First-principles data

In2S2BrI (Pmm2) was studied in PET-OMat-S+D3(BJ) (machine-learned potential), where its ΔE_f equals -0.8 eV/atom.
Within PET-MAD-S 1.6 (machine-learned potential), Mg6ZnCd3 (Cm) is found to have a ΔE_f of 0.0 eV/atom.
Zr2N2Se (P-3m1) was studied in HSE06 hybrid DFT (remark: doubtful: it includes the strain energy of another functional's geometry), where its ΔE_f equals -1.8 eV/atom.
Within HSE06 hybrid DFT, Pt3Ag2Cu (P-3m1) is found to have a ΔE_f of -0.1 eV/atom.
Within PET-OMat-S (machine-learned potential), Na2Ga2Se3Te (C2) is found to have a ΔE_f of -0.8 eV/atom.
SrSc3Zn2 (P4/mmm) was studied in PET-OMAD-S (machine-learned potential), where its ΔE_f equals -0.1 eV/atom.
Within LAK, Zr3FeRh2 (P4/mmm) (remark: doubtful: it includes the strain energy of another functional's geometry) is found to have a ΔE_f of -0.5 eV/atom.
Within PET-OMat-S (machine-learned potential), SrBaAsCl (R3m) is found to have a ΔE_f of -1.7 eV/atom.
Within PET-MAD-S 1.6 (machine-learned potential), Sn7Ge3PbSi (P3m1) is found to have a ΔE_f of 0.1 eV/atom.
Within HSE06 hybrid DFT, Au2SiS3 (Cc) is found to have a ΔE_f of -0.3 eV/atom.
Within DFT (PBEsol), Ti4GaGeN2 (P-6m2) is found to have a ΔE_f of -1.4 eV/atom.
Within r2SCAN meta-GGA, Zr4RhCu (Cmmm) is found to have a ΔE_f of -0.4 eV/atom.